At the r2SCAN meta-GGA level, Ti6ON [P-31c] shows a r2SCAN logarithmically averaged phonon energy ħω_log of 26.5 meV, a r2SCAN London penetration depth λL in the clean limit of 127 nm, a r2SCAN superconducting coherence length in the clean limit of 55 nm, a spread of SC gap Δ(k) over the FS, r2SCAN of 21 % and a λ⟨ω²⟩ (r2SCAN) of 514 meV².
At the r2SCAN meta-GGA level, inverse perovskite SnLa3N shows a r2SCAN logarithmically averaged phonon energy ħω_log of 11.4 meV, a r2SCAN London penetration depth λL in the clean limit of 60 nm, a r2SCAN superconducting coherence length in the clean limit of 245 nm, a spread of SC gap Δ(k) over the FS, r2SCAN of 38 % and a λ⟨ω²⟩ (r2SCAN) of 171 meV².
According to r2SCAN meta-GGA, V3Ti2C5 [C2/m] has a r2SCAN logarithmically averaged phonon energy ħω_log of 31.1 meV, a r2SCAN London penetration depth λL in the clean limit of 59 nm, a r2SCAN superconducting coherence length in the clean limit of 26 nm, a spread of SC gap Δ(k) over the FS, r2SCAN of 49 % and a λ⟨ω²⟩ (r2SCAN) of 1378 meV².
According to r2SCAN meta-GGA, ZnPdY [P-62m] has a r2SCAN logarithmically averaged phonon energy ħω_log of 10.5 meV, a r2SCAN London penetration depth λL in the clean limit of 67 nm, a r2SCAN superconducting coherence length in the clean limit of 117 nm, a spread of SC gap Δ(k) over the FS, r2SCAN of 28 % and a λ⟨ω²⟩ (r2SCAN) of 112 meV².